Simulation summary

Task: estimate the HSE result for titanium-site vanadium in tetragonal Zn₂TiO₄ (1 in 4) (remark: doubtful: it includes the strain energy of another functional's geometry).
Answer: energy of substitution 1.88 eV

Task: estimate the SG4 result for S_N (next to 4 Hf, 1 Nb and 1 W) in hafnium niobium tungsten nitride HfNb₂WN₂ [P4mm, no. 99] (1 in 8) (remark: doubtful: it includes the strain energy of another functional's geometry).
Answer: energy of substitution 2.30 eV

Q: What does HSE give for In_Zn in HfCu₄Zn₄ intermetallic [I4/mmm, no. 139] (1 in 12)?
A: The energy of substitution is 0.20 eV.

Task: estimate the HSE result for Zn_Cu in hafnium copper arsenide Hf₂CuAs₄ [P4̄m2, no. 115] (1 in 4) (remark: doubtful).
Answer: energy of substitution 0.25 eV

Task: estimate the GGA-PBEsol result for Nb substituting for Mn in PtMn [P4/mmm] (1 in 16).
Answer: energy of substitution -0.47 eV

Task: estimate the PET-MAD-S 1.6 (machine-learned potential) result for P_S in Sn₃Ge₂S₂Se₈ [P3̄m1, no. 164] (1 in 6) (remark: doubtful: it includes the strain energy of another functional's geometry).
Answer: energy of substitution 2.71 eV

Q: What does GGA-PBEsol give for Nb_Ti (3-fold site) in ε-TiO (1 in 18)?
A: The energy of substitution is 1.76 eV.

Task: estimate the SevenNet-0 (machine-learned potential) result for Nb_Mo (site 2 of 4) in TaMo₁₅ intermetallic [Pm3̄m, no. 221] (1 in 30).
Answer: energy of substitution -0.62 eV

Task: estimate the PET-MAD-S 1.6 (machine-learned potential) result for Ga_Zn in CaCu₂Zn₂ intermetallic [I4/mmm, no. 139] (1 in 10).
Answer: energy of substitution -0.33 eV

Task: estimate the HSE result for N_O (site 3 of 4) in bismuth iron oxide Bi₂Fe₄O₉ [Pbam, no. 55] (1 in 18) (remark: not the ground state).
Answer: energy of substitution 5.50 eV

Task: estimate the r2SCAN+SOC result for In substituting for Zn in RuZn6 [Fm-3m] (1 in 24) (remark: doubtful: it includes the strain energy of another functional's geometry).
Answer: energy of substitution 0.66 eV

Q: What does SG4 give for Sn_As (9-fold site) in calcium rhodium arsenide CaRh₆As₄ [P6̄m2, no. 187] (1 in 12) (remark: doubtful: it includes the strain energy of another functional's geometry)?
A: The energy of substitution is 0.60 eV.

Task: estimate the OFR2 result for Mo_Ti (11-fold site) in titanium arsenide Ti₂As [P31m, no. 157] (1 in 18) (remark: doubtful: it includes the strain energy of another functional's geometry).
Answer: energy of substitution 1.39 eV

Q: What does PET-OMat-S (machine-learned potential) give for Be_Si (site 1 of 2) in SiO₂ [P1̄, no. 2] (1 in 12)?
A: The energy of substitution is 5.74 eV.

Q: What does r2SCAN-L give for Au substituting for Ni in hcp Ni [P63/mmc] (1 in 36) (remark: doubtful: it includes the strain energy of another functional's geometry)?
A: The energy of substitution is 0.80 eV.

Q: What does r²SCAN give for Al substituting for Mg in Mg3La4 [Cmmm] (1 in 12)?
A: The energy of substitution is -0.65 eV.

Q: What does GGA-PBEsol give for Se_S in α-SnS (1 in 16) (remark: doubtful: it relaxed to a cell whose proportions differ from the given one's by over 8%)?
A: The energy of substitution is 0.16 eV.

Task: estimate the r²SCAN result for Li_B (6-fold site) in alpha-B (1 in 48).
Answer: energy of substitution 4.02 eV

Task: estimate the SevenNet-0+D3(BJ) (machine-learned potential) result for P_Se (next to 3 Ti) in TiSn₂S₂Se₄ [P3̄m1, no. 164] (1 in 16).
Answer: energy of substitution 1.17 eV

Q: What does PET-OMat-S (machine-learned potential) give for Mn_Pd (site 2 of 3) in palladium bismuth sulfide Pd₃Bi₂S₂ [C2/m, no. 12] (1 in 12)?
A: The energy of substitution is 0.13 eV.

Task: estimate the r²SCAN result for Si_Ti in 1T-TiS₂ (1 in 9) (remark: doubtful: it includes the strain energy of another functional's geometry).
Answer: energy of substitution 3.14 eV

Task: estimate the r²SCAN result for O_F (3-fold site) in rubidium lutetium fluoride Rb₃LuF₆ [C2/m, no. 12] (1 in 18).
Answer: energy of substitution 4.09 eV

Task: estimate the PET-OMat-S (machine-learned potential) result for Al_Zn (next to 10 Zn) in MgHfZn₁₁ intermetallic [P1̄, no. 2] (1 in 22).
Answer: energy of substitution 0.11 eV

Task: estimate the SevenNet-l3i5 (machine-learned potential) result for Ta_Sn in Cd₂SnSiAs₄ [I4̄, no. 82] (1 in 4).
Answer: energy of substitution 0.68 eV